DFT results

| Crystal | Space group | Case | Theory | Electronic DOS in a window of about ±0.2 eV centered on the Fermi energy [states/eV per atom] |
|---|---|---|---|---|
| tetragonal Se4Ti5 | I4/m | (101) facet, thickness t = 9.7 Å | HSE | 0.487 |